crystal	symmetry	system	theory	remark	result
trigonal HgGeSe(11-20) surface	P3m1, No. 156	5.9 Å thick	HSE06 hybrid DFT	doubtful: this k-mesh is coarse for a metal	ionization energy 4.49 eV
orthorhombic UFe2B6	Immm, No. 71	neutral B_i defect, supercell size: 27 atoms	DFT (PBEsol)	-	density of states within about 0.4 eV of the Fermi level 0.753 states/eV per atom; spin polarisation near the Fermi level 19.38 %; net spin moment of the cell 2.849 μB; largest spin moment on one atom 1.036 μB
tetragonal RhPt6Au	P4/mmm, No. 123	Hg_Au defect, 1-in-4 replacement	DFT (PBEsol)	-	substitution energy -0.05 eV
MgZn3SeTe3	Cm	neutral Zn vacancy (next to 4 Te), 32-atom cell, from the pure elements	BLYP	doubtful: it includes the strain energy of another functional's geometry	formation energy 2.07 eV
orthorhombic LaSO(110) surface	Cmce, No. 64	8.0 Å thick	HSE06@PBE	-	electron affinity 1.36 eV
monoclinic Ga2AlB3As6	Cm, No. 8	-	PBE0-1/3	-	computed widest gap near the Fermi level 2.316 eV; computed gap between filled and empty levels 2.316 eV
PtAu2Zn	P4mm	-	DFT-LDA	-	density of states within about 0.4 eV of the Fermi level 0.305 states/eV per atom; shear modulus (Hill average) 43.72 GPa; Young's modulus (Hill average) 122.4 GPa; elastic constant C11 278.8 GPa; elastic constant C12 141.2 GPa; elastic constant C13 192.1 GPa
Ru4Pt3	I4/mmm	neutral Pt-on-Ru antisite (site 2 of 2), 35-atom cell	r²SCAN+D3(BJ)-ATM	-	density of states within about 0.4 eV of the Fermi level 0.878 states/eV per atom
orthorhombic CaPdNiAl5(010) surface	Imm2, No. 44	10.9 Å thick	r2SCAN meta-GGA	-	surface energy 1.42 J/m²
rhombohedral BaSrCuGe(11-20) surface	R3m, No. 160	6.5 Å thick	r²SCAN+rVV10	-	work function 2.67 eV
monoclinic Cd2ZnSeTe2	Cm, No. 8	-	r2SCAN meta-GGA	-	computed widest gap near the Fermi level 1.303 eV; computed gap between filled and empty levels 1.303 eV
tetragonal InAl4P5(100) surface	I-4, No. 82	13.1 Å thick	r2SCAN meta-GGA	-	electron affinity 4.31 eV
orthorhombic Ba2MgBi2	Ibam, No. 72	-	DFT (PBEsol)	-	volume 38.3 Å³ per atom
rhombohedral Al2PAs	R3, No. 146	Ge_Al defect (site 3 of 4), 1-in-16 replacement	r2SCAN meta-GGA	-	substitution energy 1.57 eV
monoclinic Pd3NiSn6	P2_1/c, No. 14	neutral Sn_i defect, supercell size: 40 atoms	r2SCAN meta-GGA	-	density of states within about 0.4 eV of the Fermi level 0.376 states/eV per atom
monoclinic Hf3PtS8	C2/m, No. 12	As_S defect (site 3 of 4), 1-in-24 replacement	r²SCAN+D3(BJ)	-	substitution energy 2.36 eV
tetragonal Ag12Zn3Al	P4/mmm, No. 123	neutral V_Zn defect (site 2 of 2), 32-atom cell, chemical potentials of the pure elements	r2SCAN meta-GGA	-	formation energy 0.67 eV
Hf3Ta2S2Se8	P1	-	MVS	-	density of states within about 0.4 eV of the Fermi level 0.270 states/eV per atom
orthorhombic SrCaGaSi	Amm2, No. 38	neutral Si_Ga defect, supercell size: 28 atoms	r2SCAN meta-GGA	-	density of states within about 0.4 eV of the Fermi level 0.331 states/eV per atom
trigonal Mg3RuZn8	P3m1, No. 156	Sn_Mg defect (next to 1 Mg, 3 Ru and 12 Zn), 1-in-9 replacement	SevenNet-0 (machine-learned potential)	-	substitution energy 0.77 eV
Ti6PdSb	Pm-3	-	HSE06 hybrid DFT	-	Poisson's ratio (Hill average) 0.285
tetragonal W5Mo	P4/mmm, No. 123	vanadium on the tungsten site (site 3 of 3), 1-in-20 replacement	HSE06 hybrid DFT	-	density of states within about 0.4 eV of the Fermi level 0.340 states/eV per atom
monoclinic Pt4Pd3Al	C2/m, No. 12	Cd_Al defect, 1-in-4 replacement	r2SCAN meta-GGA	-	substitution energy 2.04 eV
cubic YbPtBi	F-43m, No. 216	-	DFT (PBEsol)	-	density of states within about 0.4 eV of the Fermi level 5.601 states/eV per atom